DFT results

Calculations on Hg2CoPd3Se6 (P-3m1) with r²SCAN yield a mass density of 8.47 g/cm3, an energy relative to competing phases of 20 meV per atom, a cohesion energy of 3.09 eV per atom and a density of states at the Fermi level of 0.36 per eV per atom.
With r2SCAN+rVV10, we obtain for RbMnN (P4/nmm) a mass density of 3.73 g/cm3, an energy relative to competing phases of 87 meV per atom, a cohesion energy of 3.38 eV per atom and a density of states at the Fermi level of 0.79 per eV per atom.
Calculations on NdLaAsTe (P2_1/m) with PBE yield a mass density of 6.54 g/cm3 and a density of states at the Fermi level of 0.45 per eV per atom.
Experimentally, MgTe (phase not stated) has a cohesive energy of 2.86 eV per atom (heats of formation). Experimentally, MgTe (wurtzite, P63mc) has a density of 3.85 g/cm³. Calculations on MgTe (P42/mnm) with r²SCAN yield a mass density of 3.58 g/cm3, an energy relative to competing phases of 33 meV per atom and a cohesion energy of 3.02 eV per atom.
When WMgO4 (monoclinic, P2/c) is measured, the density is 6.8 g/cm³. Calculations on WMgO4 (F-43m) with PBE yield a mass density of 2.81 g/cm3, an energy relative to competing phases of -98 meV per atom and a cohesion energy of 6.17 eV per atom.
Calculations on EuCs2I4 (I4/mmm) with r²SCAN yield a mass density of 3.97 g/cm3, an energy relative to competing phases of 23 meV per atom and a cohesion energy of 3.04 eV per atom.
With r²SCAN, we obtain for Mo6HgS8 (R-3) a mass density of 6.12 g/cm3, a cohesion energy of 4.59 eV per atom and a density of states at the Fermi level of 0.542 per eV per atom.
With r2SCAN+U, we obtain for PdMn2CaO6 (Cmmm) a mass density of 5.47 g/cm3 and an energy relative to competing phases of 31 meV per atom.
When Sb2Te3 (R-3m) is measured, the cohesive energy is 2.53 eV per atom (heats of formation). When Sb2Te3 (rhombohedral, R-3m) is measured, the density is 6.5 g/cm³. With r2SCAN+rVV10, we obtain for Sb2Te3 (C2/m) a mass density of 6.25 g/cm3, an energy relative to competing phases of 35 meV per atom and a cohesion energy of 2.71 eV per atom.
Measurements on MoCs2O4 (orthorhombic, Pnma) find a density of 4.36 g/cm³ (ceramic, 298 K, theoretical density from X-ray lattice parameters, powder XRD). Calculations on MoCs2O4 (P6_3mc) with PBE yield a mass density of 3.76 g/cm3, an energy relative to competing phases of 27 meV per atom and a cohesion energy of 5.01 eV per atom.
With PBE, we obtain for OsCu3Al4 (Im-3m) a mass density of 7.56 g/cm3, an energy relative to competing phases of 84 meV per atom, a cohesion energy of 4.34 eV per atom and a density of states at the Fermi level of 0.36 per eV per atom.
Calculations on CoMgSr3O6 (R-3c) with r2SCAN+U yield a mass density of 5.20 g/cm3 and an energy relative to competing phases of -28 meV per atom.
Calculations on ZrMnNi4 (F-43m) with r²SCAN yield a mass density of 8.24 g/cm3, a cohesion energy of 4.98 eV per atom and a density of states at the Fermi level of 0.619 per eV per atom.
With r2SCAN+rVV10, we obtain for AuCuSeS3 (P2_1/m) a mass density of 6.14 g/cm3 and a cohesion energy of 3.42 eV per atom.
Calculations on Fe3Ag4O7 (R-3) with r2SCAN+U yield a mass density of 6.63 g/cm3.
With r²SCAN, we obtain for RuMn2Ge (P4/mmm) a mass density of 8.55 g/cm3, a cohesion energy of 4.38 eV per atom and a density of states at the Fermi level of 0.681 per eV per atom.
Calculations on Li4CoO4 (Cmcm) with r2SCAN+U yield a mass density of 2.89 g/cm3.
With PBE, we obtain for Co2Fe3Y (P6/mmm) a mass density of 7.19 g/cm3, an energy relative to competing phases of 14 meV per atom, a cohesion energy of 4.92 eV per atom and a density of states at the Fermi level of 0.98 per eV per atom.
With optB86b-vdW, we obtain for LaHBr2 (P6_3/mmc) a mass density of 4.94 g/cm3 and an energy relative to competing phases of -43 meV per atom.
With r²SCAN, we obtain for Na2GeSi (C2/c) (no spin) a mass density of 2.53 g/cm3 and a cohesion energy of 2.81 eV per atom.
With r²SCAN, we obtain for FeCo2LiS4 (C2) a mass density of 3.44 g/cm3, an energy relative to competing phases of 20 meV per atom and a cohesion energy of 4.15 eV per atom.
With r2SCAN+rVV10, we obtain for MoCrNa2N4 (I-4) a mass density of 3.71 g/cm3, an energy relative to competing phases of 74 meV per atom and a cohesion energy of 4.45 eV per atom.
In the lab, NiSe (R3m) shows a density of 7.114 g/cm³ (γ, millerite type, powder, X-ray). In the lab, NiSe (phase not stated) shows a cohesive energy of 728 kJ/mol, or 3.77 eV per atom (heats of formation). With PBE, we obtain for mäkinenite (NiSe) a mass density of 7.09 g/cm3, an energy relative to competing phases of 4 meV per atom, a cohesion energy of 3.97 eV per atom and a density of states at the Fermi level of 0.57 per eV per atom.
With r²SCAN, we obtain for Li2MgAl2Te5 (C2221) a mass density of 3.93 g/cm3, an energy relative to competing phases of 4 meV per atom and a cohesion energy of 3.23 eV per atom.
Calculations on AuKI2 (I4/mcm) with r2SCAN+rVV10 yield a mass density of 5.37 g/cm3, an energy relative to competing phases of 55 meV per atom and a cohesion energy of 2.73 eV per atom.
When PtAs2 (Pa-3) is measured, the density is 10.5 g/cm³ (sperrylite, mineral specific gravity). With r²SCAN, we obtain for PtAs2 (Pa-3) a mass density of 10.56 g/cm3 and a cohesion energy of 4.40 eV per atom.
With r2SCAN+rVV10, we obtain for BiBO3 (R3) a mass density of 6.82 g/cm3 and a cohesion energy of 5.43 eV per atom.
With r2SCAN+rVV10, we obtain for BiSrCs (P4/nmm) a mass density of 4.84 g/cm3, an energy relative to competing phases of -49 meV per atom and a cohesion energy of 2.66 eV per atom.
With r²SCAN, we obtain for AgVWO6 (Cm) a mass density of 6.25 g/cm3, an energy relative to competing phases of 22 meV per atom and a cohesion energy of 5.65 eV per atom.
With r²SCAN, we obtain for SnBaNa2 (Fm-3m) a mass density of 4.08 g/cm3, a cohesion energy of 2.27 eV per atom and a density of states at the Fermi level of 0.08 per eV per atom.
Calculations on Cu2KO3 (Cmmm) with r²SCAN yield a mass density of 4.07 g/cm3 and a cohesion energy of 3.79 eV per atom.
When CoLiO2 (layered rhombohedral, R-3m) is measured, the density is 5.05 g/cm³. With r²SCAN, we obtain for O2-CoLiO2 (P6_3mc) a mass density of 5.07 g/cm3, an energy relative to competing phases of 21 meV per atom and a cohesion energy of 4.73 eV per atom.